We ran r²SCAN+rVV10 on ZnInSbTe [R3m] and found that its modulus of rigidity (G) is 22 GPa and its elastic modulus is 58 GPa.